Computed values

With HSE06 on r²SCAN geometries, we obtain for an O atom (bonded to 2 In and 1 Ga; 3.99 Å from the defect) at an O vacancy holding one H (charge -1; as H on metal; the missing O was bonded to 1 In, 1 Ga and 2 Zn; nearest metals Ga at 1.2 Å, Ga at 1.7 Å, Ga at 2.8 Å, Zn at 3.0 Å and In at 3.3 Å) in a-InGaZnO4 cooled at a rate of 3 × 10¹² K/s (remark: such values missed their lab check; a learned potential made the glass; it may ionize in a larger cell; metals trap two of the electrons, and in HSE06 such forms are almost never as stable as charge +1) a ¹⁷O quadrupolar coupling constant C_Q of 5.03 MHz. Calculations on an O atom (of a hydroxyl; neighbours Zn at 2.04 Å (which has 4 O), In at 2.17 Å (4 O), In at 2.35 Å (6 O); H at 1.004 Å; 1.0 Å from the defect) at an O vacancy holding two H (charge +2; as one H on metal and a hydroxyl; the missing O was bonded to 2 In and 2 Zn; nearest metals Zn at 2.0 Å, In at 2.1 Å, In at 2.6 Å, Zn at 3.0 Å and Zn at 3.0 Å) in amorphous ternary oxide containing indium and zinc in a mole ratio of 1 to 2 with r2SCAN meta-GGA (remark: such values missed their lab check; a learned potential made the glass; the sign means little, as η is near 1) yield a ¹⁷O quadrupolar coupling constant C_Q of -4.32 MHz and an asymmetry ηQ of the quadrupole coupling tensor of 0.99. With HSE06 on r²SCAN geometries, we obtain for an O atom (bonded to 3 Ga; 3.16 Å from the defect) at an O vacancy holding one H (charge -1; as H on metal; the missing O was bonded to 2 Ga and 1 Zn; nearest metals Ga at 1.2 Å, Ga at 1.8 Å, Zn at 2.5 Å, Ga at 3.3 Å and Ga at 3.3 Å) in amorphous ternary oxide containing gallium and zinc in a mole ratio of 5 to 1 (remark: such values missed their lab check; a learned potential made the glass; metals trap two of the electrons, and in HSE06 such forms are almost never as stable as charge +1) a ¹⁷O quadrupolar coupling constant C_Q of 3.64 MHz. With HSE06 on r²SCAN geometries, we obtain for an O atom (bonded to 4 In; 3.92 Å from the defect) at an O vacancy (charge +2; the missing O was bonded to 4 In; nearest metals In at 2.2 Å, In at 2.4 Å, In at 2.4 Å, In at 2.7 Å and In at 4.0 Å) in amorphous In2O3 (remark: such values missed their lab check; a learned potential made the glass) a ¹⁷O quadrupolar coupling constant C_Q of -1.91 MHz. With r²SCAN with semicore states, we obtain for an O atom (bonded to 4 In at 2.09 to 2.36 Å) in amorphous In-Zn oxide (In:Zn = 5:1) (defect-free, quenched sample 1) (remark: such values missed their lab check; a learned potential made the glass) a ¹⁷O quadrupolar coupling constant C_Q of 2.19 MHz. Calculations on an O atom (bonded to 1 In and 2 Ga; 2.83 Å from the defect) at an O vacancy (charge +2; the missing O was bonded to 1 In and 2 Ga; nearest metals Ga at 2.4 Å, In at 2.5 Å, Ga at 2.9 Å, Ga at 2.9 Å and Ga at 3.3 Å) in amorphous In-Ga-Zn-O (In:Ga:Zn = 1:4:1) with HSE06 on r²SCAN geometries (remark: such values missed their lab check; a learned potential made the glass) yield a ¹⁷O quadrupolar coupling constant C_Q of 4.72 MHz. Calculations on an O atom (bonded to 1 In and 3 Zn at 1.94 to 2.18 Å) in amorphous In-Ga-Zn-O (In:Ga:Zn = 2:1:1) (quenched structure 3, no defects) with r2SCAN meta-GGA (remark: such values missed their lab check; a learned potential made the glass) yield a ¹⁷O quadrupolar coupling constant C_Q of -1.81 MHz and an asymmetry ηQ of the quadrupole coupling tensor of 0.36. With LAK on r²SCAN geometries, we obtain for an O atom (bonded to 3 In and 1 Zn; 3.26 Å from the defect) at interstitial H (charge -1; as a hydroxyl; nearest metals In at 2.5 Å, Zn at 2.7 Å, Zn at 2.7 Å, Zn at 2.7 Å and Zn at 2.7 Å) in amorphous In-Ga-Zn-O (In:Ga:Zn = 1:1:4) (remark: such values missed their lab check; a learned potential made the glass; metals trap two of the electrons, and in HSE06 such forms are almost never as stable as charge +1; includes a lasting rearrangement of the glass) a ¹⁷O quadrupolar coupling constant C_Q of -1.55 MHz. With HSE06 on r²SCAN geometries, we obtain for an O atom (bonded to 3 Ga; 1.94 Å from the defect) at interstitial H (charge -1; as a hydroxyl; nearest metals Ga at 2.3 Å, Zn at 2.5 Å, Ga at 2.8 Å, Zn at 2.8 Å and Ga at 2.9 Å) in amorphous In-Ga-Zn-O (In:Ga:Zn = 1:3:2) (remark: such values missed their lab check; a learned potential made the glass; metals trap two of the electrons, and in HSE06 such forms are almost never as stable as charge +1; the sign means little, as η is near 1) a ¹⁷O quadrupolar coupling constant C_Q of 4.27 MHz. With r2SCAN meta-GGA, we obtain for an O atom (neighbours Ga at 1.80 Å (which has 4 O), Ga at 1.80 Å (4 O); 2.92 Å from the defect) at interstitial H (charge -1; as H on metal; nearest metals Ga at 1.7 Å, Zn at 1.8 Å, Zn at 2.7 Å, Ga at 3.0 Å and Ga at 3.1 Å) in amorphous In-Ga-Zn-O (In:Ga:Zn = 2:2:1) (remark: such values missed their lab check; a learned potential made the glass; usually not the lowest form at this charge; the sign means little, as η is near 1) a ¹⁷O quadrupolar coupling constant C_Q of 5.31 MHz and an asymmetry ηQ of the quadrupole coupling tensor of 0.95. With HSE06 on r²SCAN geometries, we obtain for an O atom (bonded to 2 In and 1 Ga; 2.78 Å from the defect) at an O vacancy holding one H (charge +1; as H on metal; the missing O was bonded to 2 In, 1 Ga and 1 Zn; nearest metals In at 2.1 Å, In at 2.3 Å, Ga at 2.3 Å, Zn at 3.0 Å and Zn at 3.4 Å) in amorphous In-Ga-Zn-O (In:Ga:Zn = 2:1:3) (remark: such values missed their lab check; a learned potential made the glass) a ¹⁷O quadrupolar coupling constant C_Q of 4.86 MHz. With LAK on r²SCAN geometries, we obtain for an O atom (bonded to 3 In; 2.42 Å from the defect) at an O vacancy holding two H (charge 0; as two H on metals; the missing O was bonded to 4 In; nearest metals In at 2.1 Å, In at 2.2 Å, In at 2.2 Å, In at 2.3 Å and Zn at 3.5 Å) in amorphous In-Zn oxide (In:Zn = 1:1) (remark: such values missed their lab check; a learned potential made the glass) a ¹⁷O quadrupolar coupling constant C_Q of 5.18 MHz. Calculations on an O atom (bonded to 1 In, 2 Ga and 1 Zn; 3.94 Å from the defect) at interstitial H (charge +1; as a hydroxyl; nearest metals In at 2.7 Å, Ga at 2.7 Å, In at 2.8 Å, In at 2.8 Å and Ga at 3.2 Å) in amorphous In-Ga-Zn-O (In:Ga:Zn = 4:2:3) with LAK on r²SCAN geometries (remark: such values missed their lab check; a learned potential made the glass) yield a ¹⁷O quadrupolar coupling constant C_Q of 3.16 MHz. Calculations on an O atom (bonded to 1 Ga and 2 Zn; 2.97 Å from the defect) at an O vacancy holding two H (charge 0; as two H on metals; the missing O was bonded to 1 Ga and 3 Zn; nearest metals Zn at 1.6 Å, Ga at 1.9 Å, Zn at 1.9 Å, Zn at 3.0 Å and Zn at 3.2 Å) in amorphous ternary oxide containing gallium and zinc in a mole ratio of 1 to 2 with r2SCAN meta-GGA (remark: such values missed their lab check; a learned potential made the glass; the sign means little, as η is near 1) yield a ¹⁷O quadrupolar coupling constant C_Q of 4.77 MHz and an asymmetry ηQ of the quadrupole coupling tensor of 0.94. Calculations on an O atom (bonded to 3 Ga; 2.91 Å from the defect) at an O vacancy holding one H (charge -1; as H on metal; the missing O was bonded to 3 Ga; nearest metals Ga at 1.7 Å, Ga at 1.9 Å, Ga at 2.3 Å, Ga at 3.4 Å and Ga at 3.6 Å) in amorphous Ga2O3 with r2SCAN meta-GGA (remark: such values missed their lab check; a learned potential made the glass; metals trap two of the electrons, and in HSE06 such forms are almost never as stable as charge +1) yield a ¹⁷O quadrupolar coupling constant C_Q of 5.43 MHz and an asymmetry ηQ of the quadrupole coupling tensor of 0.60. With r2SCAN meta-GGA, we obtain for an O atom (bonded to 1 Ga and 3 Zn; 3.16 Å from the defect) at an O vacancy holding one H (charge +1; as H on metal; the missing O was bonded to 1 Ga and 3 Zn; nearest metals Zn at 1.8 Å, Zn at 1.9 Å, Zn at 2.3 Å, Ga at 2.8 Å and Zn at 3.3 Å) in amorphous In-Ga-Zn-O (In:Ga:Zn = 1:3:6) (remark: such values missed their lab check; a learned potential made the glass) a ¹⁷O quadrupolar coupling constant C_Q of 3.42 MHz and an asymmetry ηQ of the quadrupole coupling tensor of 0.78. Calculations on an O atom (bonded to 1 In and 2 Ga; 3.98 Å from the defect) at interstitial H (charge +1; as a hydroxyl; nearest metals Ga at 2.4 Å, In at 2.6 Å, In at 2.6 Å, In at 2.9 Å and In at 3.2 Å) in amorphous ternary oxide containing indium and gallium in a mole ratio of 1 to 1 with r2SCAN meta-GGA (remark: such values missed their lab check; a learned potential made the glass) yield a ¹⁷O quadrupolar coupling constant C_Q of 5.97 MHz and an asymmetry ηQ of the quadrupole coupling tensor of 0.44. Calculations on an O atom (bonded to 1 In, 2 Ga and 1 Zn at 1.99 to 2.19 Å) in amorphous In-Ga-Zn-O (In:Ga:Zn = 3:2:1) (quenched structure 2, no defects) with LAK on r²SCAN geometries (remark: such values missed their lab check; a learned potential made the glass) yield a ¹⁷O quadrupolar coupling constant C_Q of 3.25 MHz. Calculations on an O atom (bonded to 3 In and 1 Ga at 2.00 to 2.44 Å) in amorphous ternary oxide containing indium and gallium in a mole ratio of 2 to 1 (quenched structure 2, no defects) with r2SCAN meta-GGA (remark: such values missed their lab check; a learned potential made the glass) yield a ¹⁷O quadrupolar coupling constant C_Q of 3.21 MHz and an asymmetry ηQ of the quadrupole coupling tensor of 0.78. With HSE06 on r²SCAN geometries, we obtain for an O atom (bonded to 1 In and 3 Zn; 3.37 Å from the defect) at interstitial H (charge -1; as H on metal; nearest metals Zn at 1.7 Å, In at 1.9 Å, Ga at 2.9 Å, Zn at 3.4 Å and Zn at 3.5 Å) in amorphous In-Ga-Zn-O (In:Ga:Zn = 1:1:2) (remark: such values missed their lab check; a learned potential made the glass; usually not the lowest form at this charge) a ¹⁷O quadrupolar coupling constant C_Q of -3.83 MHz.